Computed values

- Ni4Cu4GaAl7 (P-43m), neutral vacancy on the copper sublattice (VCu): DFT (r2SCAN) change of the net moment by a vacancy 0.00 μB
- Zr2AuN (P6_3/mmc): DFT (r2SCAN) bulk modulus 171 GPa
- Na2Mo3Se4 (P-1): DFT (r2SCAN) energy of formation -0.86 eV per atom
- Li6AgPb8Cl24 (C2): HSEsol energy of formation -1.34 eV per atom